DFT-r2SCAN gives the 14 O atoms (those within 4 Å of the defect) at an O vacancy holding one H (charge -1; as H on metal; the missing O was bonded to 1 In and 2 Ga; nearest metals Ga at 1.7 Å, In at 1.8 Å, Ga at 2.3 Å, Ga at 3.2 Å and Ga at 3.3 Å) in amorphous In-Ga-Zn oxide (In:Ga:Zn = 1:4:1) (remark: not checked against measurements; a learned potential made the glass; metals trap two of the electrons, and in HSE06 such forms are almost never as stable as charge +1; without the cell's charged background, about 0.2 eV higher per unit of positive charge) a mean initial-state O 1s binding-energy shift (relative to the same atoms without the defect) of -0.05 eV.
DFT-r2SCAN predicts that the 18 O atoms (those within 4 Å of the defect) at an O vacancy holding one H (charge -1; as H on metal; the missing O was bonded to 2 In and 2 Ga; nearest metals In at 1.5 Å, Zn at 1.7 Å, In at 2.3 Å, Ga at 2.8 Å and Ga at 3.7 Å) in a-In–Ga–Zn–O with cation ratio In:Ga:Zn = 4:2:3 (remark: not checked against measurements; a learned potential made the glass; metals trap two of the electrons, and in HSE06 such forms are almost never as stable as charge +1; without the cell's charged background, about 0.2 eV higher per unit of positive charge) has a mean initial-state O 1s binding-energy shift (relative to the same atoms without the defect) of 0.06 eV.
PBEsol on HSE06 geometries gives the model's 6 O atoms bonded to one Si and one Zr in the amorphous SiO2 on the channel's lower face in a stack of ZrO2/SiO2 on Si(001) (remark: atoms' shifts narrowly missed their lab check; one small model of the interface; includes this model's interface dipole) a mean initial-state O 1s binding-energy shift (relative to the mean line inside the amorphous SiO2 on the channel's upper face) of -0.64 eV, a lowest initial-state O 1s binding-energy shift (relative to the mean line inside the amorphous SiO2 on the channel's upper face) of -0.75 eV and a highest initial-state O 1s binding-energy shift (relative to the mean line inside the amorphous SiO2 on the channel's upper face) of -0.51 eV.
DFT-r2SCAN predicts that the 12 O atoms (those within 4 Å of the defect) at an O vacancy (charge +2; the missing O was bonded to 1 In, 1 Ga and 1 Zn; nearest metals In at 2.6 Å, Zn at 2.9 Å and Zn at 3.4 Å) in low-density amorphous InGaZnO4 (5.24 g/cm³) (remark: not checked against measurements; a learned potential made the glass; includes a lasting rearrangement of the glass; without the cell's charged background, about 0.2 eV higher per unit of positive charge) has a mean initial-state O 1s binding-energy shift (relative to the same atoms without the defect) of 0.25 eV.
DFT-r2SCAN gives the 13 non-hydroxyl O atoms (those within 4 Å of the defect) at interstitial H (charge +1; as a hydroxyl; nearest metals In at 2.5 Å, Zn at 2.5 Å, Zn at 2.5 Å, Ga at 2.7 Å and Ga at 3.0 Å) in amorphous In-Ga-Zn oxide (In:Ga:Zn = 3:1:2) (remark: not checked against measurements; a learned potential made the glass; without the cell's charged background, about 0.2 eV higher per unit of positive charge) a mean initial-state O 1s binding-energy shift (relative to the same atoms without the defect) of 0.05 eV.
DFT-r2SCAN predicts that the 13 O atoms (those within 4 Å of the defect) at an O vacancy holding one H (charge -1; as H on metal; the missing O was bonded to 1 In and 2 Ga; nearest metals Ga at 1.9 Å, In at 2.0 Å, Ga at 2.4 Å, Ga at 3.4 Å and Ga at 3.6 Å) in amorphous In-Ga oxide (In:Ga = 1:5) (remark: not checked against measurements; a learned potential made the glass; metals trap two of the electrons, and in HSE06 such forms are almost never as stable as charge +1; without the cell's charged background, about 0.2 eV higher per unit of positive charge) has a mean initial-state O 1s binding-energy shift (relative to the same atoms without the defect) of -0.14 eV.
DFT-r2SCAN gives the 12 O atoms (those within 4 Å of the defect) at an O vacancy (charge +2; the missing O was bonded to 3 In and 1 Ga; nearest metals Ga at 2.1 Å, In at 2.5 Å, In at 2.5 Å, In at 2.6 Å and Zn at 2.8 Å) in amorphous In-Ga-Zn oxide (In:Ga:Zn = 4:1:1) (remark: not checked against measurements; a learned potential made the glass; without the cell's charged background, about 0.2 eV higher per unit of positive charge) a mean initial-state O 1s binding-energy shift (relative to the same atoms without the defect) of 0.34 eV.
DFT-r2SCAN gives the 98 O atoms in amorphous In-Ga-Zn oxide (In:Ga:Zn = 2:2:1) (defect-free, quenched sample 4) (remark: not checked against measurements; a learned potential made the glass) a mean initial-state O 1s binding-energy shift (of the 4 bonded to 3 In, relative to the mean of all) of -0.37 eV, a mean initial-state O 1s binding-energy shift (of the 5 bonded to 3 In and 1 Ga, relative to the mean of all) of 0.18 eV, a mean initial-state O 1s binding-energy shift (of the 4 bonded to 4 In, relative to the mean of all) of 0.00 eV, a mean initial-state O 1s binding-energy shift (of the 13 bonded to 1 In and 2 Ga, relative to the mean of all) of 0.23 eV, a mean initial-state O 1s binding-energy shift (of the 4 bonded to 1 In, 2 Ga and 1 Zn, relative to the mean of all) of 0.19 eV and a mean initial-state O 1s binding-energy shift (of the 11 bonded to 1 In, 1 Ga and 1 Zn, relative to the mean of all) of -0.14 eV.